DFT results

Task: estimate the r2SCAN+rVV10 result for ethylene glycol (C2H6O2).
Answer: formation enthalpy -0.55 eV atom⁻¹

Task: estimate the r²SCAN result for Zn6BaGe2 (space group P4/mmm).
Answer: average QTAIM charge of Ba 1.24 e, average QTAIM charge of Zn 0.04 e and average QTAIM charge of Ge -0.75 e